DFT results

HgRbCsGeSe$_{4}$ (I222) was studied in HSE12, where its E$_{mix}$ (ref. Rb$_{2}$HgGeSe$_{4}$ and Cs$_{2}$HgGeSe$_{4}$, both I$\bar{4}$2m) equals 1.775 meV/atom.